Calculated properties

Compound	Space group	System	Theory	Remark	Result
C10H14N8O4S2	P21/c	fluorine substituting for oxygen (F_O), on the 4e position, fractional coordinates 0.41, 0.54, 0.65	r2SCAN+rVV10 with HSE06 band edges	-	charge-state transition level (1−/1+) referenced to the VBM 2.65 eV; charge-state transition level (1−/1+) under the CBM 2.33 eV
GaAl4Sb5	Imm2	O on Sb's site, site 4d at 0 0.1 0.75	HSE	further charges may be stable	charge-state transition level (1−/1+) referenced to the VBM 0.65 eV; charge-state transition level (1−/1+) under the CBM 0.95 eV
ScCuSrS3	Cmcm	magnesium substituting for copper (Mg_Cu), growth conditions most conducive to defect formation	r2SCAN with HSE06 band edges	-	formation energy at the VBM for charge state +1 -0.14 eV; formation energy at the VBM for charge state 0 1.72 eV
Rb2S5(0 0 1) slab	P212121	Rb-terminated, with S beneath	r2SCAN+rVV10	-	surface relaxation Δz of the outer Rb atoms (relative to the slab center, outward positive) 0.00 angstrom
Cu2ZnSn0.5Ge0.5S4	I-4	random alloy	r²SCAN	-	ΔHf -0.57 eV per atom
Mg3HgTe4	P-43m	Hg on Mg's site	HSE	further charges may be stable	charge-state transition level (0/2+) referenced to the VBM 0.08 eV; charge-state transition level (0/2+) under the CBM 1.91 eV
beta-Ga2O3	C2/m	zirconium substituting for gallium adjacent to titanium substituting for gallium (Zr_Ga–Ti_Ga)	HSE	-	pair binding energy (energy cost of separating the pair) for Fermi level at the host's own trapped hole's level -0.29 eV; pair binding energy (energy cost of separating the pair) for EF at midgap -0.29 eV; pair binding energy (energy cost of separating the pair) for EF at the CBM 0.09 eV; pair binding energy (energy cost of separating the pair) for neutral defects 0.09 eV
Si	-	lithium interstitial adjacent to gold at a substitutional site (Li_i–Au_Si)	HSE	-	pair binding energy (energy cost of separating the pair) for EF at the VBM 0.11 eV; pair binding energy (energy cost of separating the pair) for EF at midgap 0.60 eV; pair binding energy (energy cost of separating the pair) for EF at the CBM 1.16 eV; pair binding energy (energy cost of separating the pair) for neutral defects 1.18 eV
BaGaBO3F2	P63/m	oxygen vacancy (V_O)	HSE	further charges may be stable	charge-state transition level (0/2+) referenced to the VBM 3.37 eV; charge-state transition level (0/2+) under the CBM 3.85 eV
diamond (C)	-	nitrogen at a substitutional site (N_C)	HSE	-	emission linewidth at 300 K for hole capture by the 0 charge state 0.78 eV
NiSrF6	R-3m	nickel vacancy (V_Ni)	r2SCAN with HSE06 band edges	further charges may be stable	emission linewidth at 300 K for hole capture by the -2 charge state 0.48 eV
Pt2Pd4La(1 1 0) slab	I4/mmm	Pd-terminated, with 2 Pt beneath	r²SCAN	-	work function Φ 5.38 eV
Au2AgMg3Y3(10-10) slab	P-62m	terminated by a half-occupied layer of YMgAg, with Mg beneath	r²SCAN	-	surface relaxation Δz of the outer Ag atoms (relative to the slab center, outward positive) -0.15 angstrom; surface relaxation Δz of the outer Y atoms (relative to the slab center, outward positive) -0.38 angstrom; surface relaxation Δz of the outer Mg atoms (relative to the slab center, outward positive) -0.21 angstrom
NaHf2As3O12	R-3c	self-trapped hole (STH)	r²SCAN	-	polaron binding energy 0.77 eV; energy level above the valence band maximum 2.33 eV; strain energy of the distorted lattice 1.56 eV; hopping barrier 0.31 eV
TiSmO3Cl(1 0 0) slab	C2/m	O-terminated, with TiCl beneath	r²SCAN	4f levels left out	E_CBM − ESS (lowest unoccupied surface state) 0.13 eV; isotropic part of the surface stress tensor (positive for tension) 1.2 N/m
RhSrGeN(1 0 0) slab	P4/nmm	RhSrGeN-terminated, with RhSrGeN beneath	r²SCAN	-	surface relaxation Δz of the outer Sr atoms (relative to the slab center, outward positive) -0.25 angstrom; surface relaxation Δz of the outer Rh atoms (relative to the slab center, outward positive) 0.03 angstrom; surface relaxation Δz of the outer Ge atoms (relative to the slab center, outward positive) 0.14 angstrom; surface relaxation Δz of the outer N atoms (relative to the slab center, outward positive) -0.40 angstrom